single Pb atom on S-deficient freestanding monolayer GaS, one S atom removed from the top surface, relaxed adsorption geometry, approach from above | r2SCAN+rVV10 (remark: this method missed its lab check) | z coordinate relative to the sheet's mid-plane 3.38 Å
Hf1 O4 Zr1 in Pc, complex of a La substitutional on Hf and a W substitutional on Hf (LaHf–WHf), polar orthorhombic phase, Hf and Zr in alternate (001) planes, charge -2, spin 3/2, about C1 symmetry, nucleus: O with 1 Hf at 2.01 Å and 2 Zr at 2.02 to 2.15 Å, 2.91 Å from the atom with the most spin | r2SCAN on HSE06 geometries (remark: in a test radical the isotropic part was over 25% off the all-electron value) | ¹⁷O isotropic hyperfine coupling constant -7.12 MHz | anisotropic part b of the ¹⁷O hyperfine interaction (A∥ = a_iso + 2b) -0.80 MHz
amorphous Ga-Zn oxide (Ga:Zn = 2:1), Ga atom (neighbours O at 1.87, 1.92, 1.96 and 2.08 Å; H at 1.61 Å; nearest metal Zn at 2.86 Å; 1.61 Å from the defect) at an O vacancy with one H 2.5 Å away (charge -1; as H on metal; the missing O was bonded to 2 Ga and 2 Zn; the metals nearest to the vacant site are Zn at 1.6 Å, Ga at 2.1 Å, Ga at 2.2 Å, Zn at 2.4 Å and Ga at 3.6 Å) | DFT-r2SCAN (remark: not checked against measurements; a learned potential made the glass; metals trap two of the electrons; without the cell's charged background, about 0.2 eV higher per unit of positive charge; with the core hole its sign may differ) | Ga 1s binding energy shift in the initial-state approximation, relative to the Ga mean in the pristine film -0.40 eV | initial-state Ga 1s core-level binding energy shift relative to the same atom in the defect-free structure 0.01 eV
the gas-phase oxidative addition Ru(PF3)4 + HCl → RuHCl(PF3)4 | r2SCAN-D4//ωB97X-D3(BJ) (remark: the same calculation in ωB97M-V missed its lab check on activation energies) | activation enthalpy ΔH‡ at 298 K for the singlet pathway from isolated reactants -58.4 kJ/mol
α-cristobalite SiO2(101) surface with 4.9 single silanol groups/nm², reaction O-Si(SiCl3)Cl(OH)* + H2O → O-Si(SiCl3)(OH)2* + HCl (co-reactant's ligand exchange; following O-H* + Si2Cl6 → O-Si(SiCl3)Cl2* + HCl and then O-Si(SiCl3)Cl2* + H2O → O-Si(SiCl3)Cl(OH)* + HCl; the grafted Si is bonded to one O of the surface; SiCl3 = trichlorosilyl), periodic cell with a 1.63 nm² cross section | r2SCAN+rVV10 (remark: not checked against measurements) | energy change on reactant adsorption (adsorbed minus separated) -0.78 eV | reaction energy with reactants and products at infinite separation -0.10 eV | overall reaction energy at the most favourable site found (isolated reactants → isolated products) -0.16 eV | ΔE (separated reactants → adsorbed products, before desorption) -0.49 eV | energy change on desorption of the product molecule (adsorbed → gas) 0.39 eV
adsorbed Co(Me-amd) + adsorbed O → adsorbed Co + adsorbed CH3NC(CH3)(O)NCH3 on an Co(0001) slab, Me-amd: N,N'-dimethylacetamidinate | harmonic transition-state theory on r2SCAN+rVV10//rev-vdW-DF2 (remark: the same calculation in rev-vdW-DF2 missed its lab check on barriers) | log10 of the forward rate constant in s⁻¹ at 200 °C, per site at unit coverages -2.8 | log10 of the forward rate constant in s⁻¹ at 300 °C, per site at unit coverages -0.1 | log10 of the forward rate constant in s⁻¹ at 400 °C, per site at unit coverages 1.8 | log₁₀(k_−1/s⁻¹), reverse step, per site with θ = 1 for each reacting adsorbate, T = 300 °C 12.8
antiferrodistortive SrTiO3, Cu substitutional on Ti (CuTi), total magnetic moment 0 μB for q = +1 and 1 μB for q = 0 | DD-r2SCAN (remark: a lower electronic state was found; depends on the cell's size; may include a distortion of the host itself; such barriers missed their lab check, and real ones can be far lower) | classical e⁻ capture barrier (CCD curve crossing, q_initial = +1) 0.48 eV | Marcus barrier for electron capture in charge state +1 0.56 eV | classical activation energy for hole capture at charge 0, from the CC diagram 0.03 eV | Marcus barrier for hole capture in charge state 0 0.04 eV
first transition structure for scission of the Ga-N bond of GaCl2(H2O)-NHGa(OH)2(H2O), a molecular model of GaN, by the F⁻ ion in water, 3 further explicit waters, etchant at 1 mol/L, a path on which the metal first binds the new group; at this point: Ga-F forms and 2 H transfers | ωB97M-V/SMD//B3LYP-D4 | Ga-N WBO (bond to leaving group) 0.54 | IAO net charge q(Ga) of the central atom 1.03 e | IAO atomic charge on the departing N atom -0.95 e | Ga-F Wiberg bond order (forming bond) 0.15
Ru(CO)5 adsorbed on the Ru (0001) facet | detailed balance with unit sticking on rev-vdW-DF2 (remark: this method missed its lab check on binding energies; a ligand is bound by another atom than usual; some starts fell apart, so it may be short-lived) | log10 of the rate constant for desorption in s⁻¹ at 200 °C -28.8 | log10 of the rate constant for desorption in s⁻¹ at 300 °C -20.4 | log10 of the rate constant for desorption in s⁻¹ at 400 °C -14.5
CH3/NbSi2(10-12) (Si-terminated, Si precoverage 13.7 nm⁻²), simulation cell of 1.53 nm² in the surface plane | r2SCAN+rVV10//rev-vdW-DF2 (remark: the same calculation in rev-vdW-DF2 missed its lab check on clean surfaces; the surface itself rearranges; the layer rearranges into a higher form than its reference, and a lower one may exist; the layer has a lower arrangement that the search missed) | E_ads (negative if bound) -2.85 eV | change in adsorbate binding energy from the clean surface (positive = weakened, negative = strengthened) -0.33 eV
polar Pca2₁ phase of ZrO2 with 12.5 cat.% Ce, (111) thin film, -2% epitaxial strain, one Zr28Ce4O64 SQS supercell, lowest unconstrained path found for ferroelectric switching of 32 f.u. | DFT-PBEsol (remark: not checked against measurements) | polarization switching barrier 6.5 meV per formula unit
gaseous AlCl2(StBu), name: (tert-butanethiolato)dichloroaluminium | binary-encounter-Bethe (BEB) theory on G0W0 levels//ωB97X-D3(BJ) (remark: not checked against measurements) | total ionisation cross section σ_ion for 10 eV electrons 0.0575 Å² | total ionisation cross section σ_ion for 12 eV electrons 0.651 Å² | total ionisation cross section σ_ion for 15 eV electrons 3.49 Å² | total ionisation cross section σ_ion for 20 eV electrons 9.51 Å² | total ionisation cross section σ_ion for 30 eV electrons 17.7 Å² | total ionisation cross section σ_ion for 50 eV electrons 23.8 Å²